Simulation summary

Calculations on Ca2Mg3Cu (space group No. 194) with r2SCAN yield a volume of 25.0 Å³/atom.
Calculations on Y4Mg3Fe (space group P4/mmm) with r2SCAN yield a volume of 26.1 Å³/atom.